DFT results

Q: What does HSE06 give for the Ru_Ti defect in antiferrodistortive SrTiO3 (charge 0, spin 1, about C1 symmetry, nucleus: Sr with 12 O at 2.65 to 2.87 Å, 3.39 Å from the atom with the most spin) (remark: some of the distortion may be the host's own; the isotropic part lacks core polarization)?
A: The ⁸⁷Sr principal hyperfine coupling constant of smallest magnitude is -0.21 MHz, the principal HFCC A(⁸⁷Sr), intermediate in magnitude is -0.25 MHz and the ⁸⁷Sr principal hyperfine coupling constant of largest magnitude is -0.56 MHz.